Q: What does rMS-RPBEl give for Nb4TiTaGe4 (space group P4/m)?
A: The optical reflectance for 589 nm light is 52.82 %, the index of refraction n for 589 nm light is 3.039, the absorption index k at 589 nm is 3.074, the index of refraction n for 193 nm light is 2.308 and the absorption index k at 193 nm is 2.923.

Task: estimate the SCAN+rVV10 result for Pb2Sn2Ir (space group Pnc2).
Answer: optical reflectance for 589 nm light 59.74 %, index of refraction n for 193 nm light 0.840 and absorption index k at 193 nm 2.255

Q: What does PBEsol give for ZnCu2GeSe4 (space group Fmm2)?
A: The optical reflectance for 589 nm light is 27.72 %, the index of refraction n for 589 nm light is 3.063, the absorption index k at 589 nm is 0.666, the index of refraction n for 193 nm light is 2.041 and the absorption index k at 193 nm is 2.186.

Task: estimate the PBEsol result for ordered CdGeAs1.5P0.5 (space group C2).
Answer: optical reflectance for 589 nm light 41.07 %, index of refraction n for 589 nm light 3.598, absorption index k at 589 nm 1.811, index of refraction n for 193 nm light 1.185 and absorption index k at 193 nm 2.392